Computed values

r2SCAN+rVV10 predicts that the etch step *AsH + HF(g) → F (on 1 In) + *AsH-H (HF splitting its H-F bond; once the site has reacted with 1 HF) on clean InAs(110) (1.57 nm² surface cell) (remark: the saddle covers only a later part of the step) has a zero-point contribution to the activation barrier measured from the adsorbed reactant of -0.07 eV and a ZPE correction to the transition-state energy relative to the separated reactants of -0.04 eV.
r2SCAN+rVV10 gives the etch step (*O)SiF3 + HCl(g) → *OH + SiClF3(g) (HCl breaking the last Si-O back bond; once the site has reacted with 2 HF) on amorphous SiO2 with 1.4 × 10¹⁴ free OH groups/cm² (reaction site: Si, initial bonds to F: 1.56, 1.57 and 1.58 Å, to O: 1.59 Å, bond broken: 1.59 Å, cell area: 1.45 nm²) (remark: one patch of a glass that a learned potential made; one site of one small amorphous model; the surface is metastable, as it has a lower form) a zero-point contribution to the activation barrier measured from the adsorbed reactant of -0.04 eV, a ZPE correction to the transition-state energy relative to the separated reactants of 0.00 eV, a ΔZPE_ads (before reaction) of 0.04 eV and a ΔZPE of reaction (isolated reactants to isolated products) of 0.10 eV.